Simulation summary

Task: estimate the r2SCAN result for delta-AuSn (space group P63/mmc).
Answer: ratio of the second-largest to the largest principal plasma energy 1, fraction of incident solar radiation absorbed by a flat surface 23 %, quasi-static Q_LSPR (−ε1/ε2) at 1550 nm 0.86, power reflection coefficient at 1550 nm 81 % and variation of reflectance R with polarisation at 1550 nm 1 points

Q: What does r2SCAN give for AlNiTh (space group P-62m)?
A: The ratio of the second-largest to the largest principal plasma energy is 0.61, the fraction of incident solar radiation absorbed by a flat surface is 39 %, the light transmittance τv of a layer of thickness 200 nm under daylight illumination is 0.00 %, the quasi-static Q_LSPR (−ε1/ε2) at 555 nm is 0.04, the power reflection coefficient at 555 nm is 55 % and the variation of reflectance R with polarisation at 555 nm is 5 points.

Task: estimate the r2SCAN result for Nb3Pd (space group Cmmm).
Answer: ratio of the second-largest to the largest principal plasma energy 0.84, fraction of incident solar radiation absorbed by a flat surface 32 %, light transmittance τv of a layer of thickness 200 nm under daylight illumination 0.00 %, quasi-static Q_LSPR (−ε1/ε2) at 555 nm 0.41, power reflection coefficient at 555 nm 64 % and variation of reflectance R with polarisation at 555 nm 3 points

Task: estimate the r2SCAN result for Ni4TiSc3 (space group P4/mmm).
Answer: ratio of the second-largest to the largest principal plasma energy 1, fraction of incident solar radiation absorbed by a flat surface 42 %, light transmittance τv of a layer of thickness 10 nm under daylight illumination 43 %, quasi-static Q_LSPR (−ε1/ε2) at 633 nm 0.00, power reflection coefficient at 633 nm 39 % and variation of reflectance R with polarisation at 633 nm 7 points

Q: What does r2SCAN give for Ca2Ga3Ge (space group P3m1)?
A: The ratio of the second-largest to the largest principal plasma energy is 1, the fraction of incident solar radiation absorbed by a flat surface is 53 %, the light transmittance τv of a layer of thickness 200 nm under daylight illumination is 0.00 %, the quasi-static Q_LSPR (−ε1/ε2) at 555 nm is 0.00, the power reflection coefficient at 555 nm is 42 % and the variation of reflectance R with polarisation at 555 nm is 21 points.

Q: What does r2SCAN give for BiZrMg (space group P4/nmm)?
A: The ratio of the second-largest to the largest principal plasma energy is 1, the fraction of incident solar radiation absorbed by a flat surface is 49 %, the light transmittance τv of a layer of thickness 200 nm under daylight illumination is 0.00 %, the quasi-static Q_LSPR (−ε1/ε2) at 555 nm is 0.00, the power reflection coefficient at 555 nm is 53 % and the variation of reflectance R with polarisation at 555 nm is 11 points.

Q: What does r2SCAN+rVV10 give for RuCa2Ge2 (space group C2/m)?
A: The ratio of the second-largest to the largest principal plasma energy is 0.76, the fraction of incident solar radiation absorbed by a flat surface is 53 %, the light transmittance τv of a layer of thickness 10 nm under daylight illumination is 34 %, the quasi-static Q_LSPR (−ε1/ε2) at 633 nm is 0.00, the power reflection coefficient at 633 nm is 44 % and the variation of reflectance R with polarisation at 633 nm is 17 points.

Q: What does r2SCAN give for ReScSi (space group Pnma)?
A: The ratio of the second-largest to the largest principal plasma energy is 0.98, the fraction of incident solar radiation absorbed by a flat surface is 49 %, the light transmittance τv of a layer of thickness 10 nm under daylight illumination is 22 %, the quasi-static Q_LSPR (−ε1/ε2) at 633 nm is 0.00, the power reflection coefficient at 633 nm is 48 % and the variation of reflectance R with polarisation at 633 nm is 8 points.

Q: What does r2SCAN give for Hf2CoIn (space group C2/m)?
A: The ratio of the second-largest to the largest principal plasma energy is 0.57, the fraction of incident solar radiation absorbed by a flat surface is 43 %, the light transmittance τv of a layer of thickness 10 nm under daylight illumination is 27 %, the quasi-static Q_LSPR (−ε1/ε2) at 633 nm is 0.00, the power reflection coefficient at 633 nm is 53 % and the variation of reflectance R with polarisation at 633 nm is 6 points.

Task: estimate the r2SCAN result for BiRe2O6 (space group C2/c).
Answer: ratio of the second-largest to the largest principal plasma energy 0.99, fraction of incident solar radiation absorbed by a flat surface 64 %, light transmittance τv of a layer of thickness 10 nm under daylight illumination 67 %, quasi-static Q_LSPR (−ε1/ε2) at 633 nm 0.00, power reflection coefficient at 633 nm 27 % and variation of reflectance R with polarisation at 633 nm 22 points

Task: estimate the r2SCAN result for InSc (space group P4/mmm).
Answer: ratio of the second-largest to the largest principal plasma energy 1, fraction of incident solar radiation absorbed by a flat surface 47 %, light transmittance τv of a layer of thickness 10 nm under daylight illumination 26 %, quasi-static Q_LSPR (−ε1/ε2) at 300 nm 0.00, power reflection coefficient at 300 nm 42 % and variation of reflectance R with polarisation at 300 nm 5 points

Q: What does r2SCAN give for β-MoB?
A: The ratio of the second-largest to the largest principal plasma energy is 0.88, the fraction of incident solar radiation absorbed by a flat surface is 35 %, the light transmittance τv of a layer of thickness 10 nm under daylight illumination is 23.5 %, the quasi-static Q_LSPR (−ε1/ε2) at 555 nm is 0.18, the power reflection coefficient at 555 nm is 56 % and the variation of reflectance R with polarisation at 555 nm is 13 points.

Q: What does r2SCAN give for Pd13Zn3 (space group Amm2)?
A: The ratio of the second-largest to the largest principal plasma energy is 0.96, the fraction of incident solar radiation absorbed by a flat surface is 30 %, the light transmittance τv of a layer of thickness 10 nm under daylight illumination is 26 %, the quasi-static Q_LSPR (−ε1/ε2) at 532 nm is 0.60, the power reflection coefficient at 532 nm is 63 % and the variation of reflectance R with polarisation at 532 nm is 2 points.

Task: estimate the r2SCAN result for SnZnNi6 (space group Fm-3m).
Answer: ratio of the second-largest to the largest principal plasma energy 1, fraction of incident solar radiation absorbed by a flat surface 33 %, light transmittance τv of a layer of thickness 10 nm under daylight illumination 25 %, quasi-static Q_LSPR (−ε1/ε2) at 633 nm 0.64, power reflection coefficient at 633 nm 69 % and variation of reflectance R with polarisation at 633 nm 0 points

Task: estimate the r2SCAN result for Ni9SiSb2 (space group P-3m1).
Answer: ratio of the second-largest to the largest principal plasma energy 1, fraction of incident solar radiation absorbed by a flat surface 39 %, light transmittance τv of a layer of thickness 10 nm under daylight illumination 24.8 %, quasi-static Q_LSPR (−ε1/ε2) at 555 nm 0.50, power reflection coefficient at 555 nm 62 % and variation of reflectance R with polarisation at 555 nm 0 points

Task: estimate the r2SCAN result for IrTiHf (space group I4mm).
Answer: ratio of the second-largest to the largest principal plasma energy 1, fraction of incident solar radiation absorbed by a flat surface 42 %, light transmittance τv of a layer of thickness 200 nm under daylight illumination 0.00 %, quasi-static Q_LSPR (−ε1/ε2) at 555 nm 0.00, power reflection coefficient at 555 nm 59 % and variation of reflectance R with polarisation at 555 nm 3 points